1. tetragonal Cd2 Cu1 Ga1 S4 (I$\bar{4}$2m): r²SCAN electronic permittivity by r2SCAN 6.56
2. hexagonal perovskite Ba$_5$Ta$_4$O$_{15}$: r²SCAN electronic permittivity by r2SCAN 4.40
3. K3BiO3 (I-43m): r²SCAN electronic permittivity by r2SCAN 2.99
4. monoclinic Ca2 Mo1 O5 (C2): r²SCAN electronic permittivity by r2SCAN 3.54
5. LiTaO2 (P63/mmc): r²SCAN electronic permittivity by r2SCAN 7.37
6. orthorhombic Cu1 Hf2 Se5 Tl1 (Cmcm): r²SCAN electronic permittivity by r2SCAN 9.47
7. Sr4Bi2O (I4mm): r²SCAN electronic permittivity by r2SCAN 8.09
8. triclinic Ge4 S1 Se3 (P$\bar{1}$): r²SCAN electronic permittivity by r2SCAN 12.26
9. tetragonal Ag1 Al1 Mg2 S4 (I$\bar{4}$2m): r²SCAN electronic permittivity by r2SCAN 4.44
10. sulvanite-type Cu$_3$TaS$_4$: r²SCAN electronic permittivity by r2SCAN 5.81
11. wurtz-stannite AgCd$_2$GaS$_4$: r²SCAN electronic permittivity by r2SCAN 5.70
12. tetragonal Cd2 In1 Na1 Te4 (I$\bar{4}$2m): r²SCAN electronic permittivity by r2SCAN 6.63
13. orthorhombic O2 Sn1 Sr1 (Pmmn): r²SCAN electronic permittivity by r2SCAN 5.06
14. rhombohedral Br1 F2 Nd1 (R$\bar{3}$m): r²SCAN electronic permittivity by r2SCAN 3.22
15. cuspidine-type La$_4$Ga$_2$O$_9$: r²SCAN electronic permittivity by r2SCAN 3.73
16. ilmenite KSbO$_3$: r²SCAN electronic permittivity by r2SCAN 3.09
17. cubic Ba1 Hf1 O6 Sr1 Zr1 (F$\bar{4}$3m): r²SCAN electronic permittivity by r2SCAN 4.27
18. Aurivillius-phase CaBi$_2$Ta$_2$O$_9$ (Cmc2$_1$): r²SCAN electronic permittivity by r2SCAN 5.19
19. BaCu2Te2 (Pnma): r²SCAN electronic permittivity by r2SCAN 10.45
20. trigonal S1 Se1 W1 (P$\bar{3}$m1): r²SCAN electronic permittivity by r2SCAN 11.23
21. rhombohedral K1 O6 Ta1 W1 (R3m): r²SCAN electronic permittivity by r2SCAN 5.12
22. SrBi2O6 (P-31m): r²SCAN electronic permittivity by r2SCAN 3.93
23. KLi2PSe4 (I-42m): r²SCAN electronic permittivity by r2SCAN 4.59
24. SnGe2Si (I-42d): r²SCAN electronic permittivity by r2SCAN 16.16